According to hybrid DFT (HSE06), the H-Si pair (H_i–Si_La) in A-type lanthanum(III) oxide (charge +1, spin 1/2, about C1 symmetry, nucleus: La with 7 O at 2.34 to 2.75 Å, 6.74 Å from the atom with the most spin) (remark: hardly checked against measurements for such a metal; this charge is never the stable one; probably depends on the cell's size; the orbital term is left out, and may be large; the isotropic part lacks core polarization) has a ¹³⁹La Fermi contact hyperfine coupling of 24.5 MHz and an anisotropic ¹³⁹La hyperfine coupling constant b (A∥ = a + 2b) of -0.38 MHz.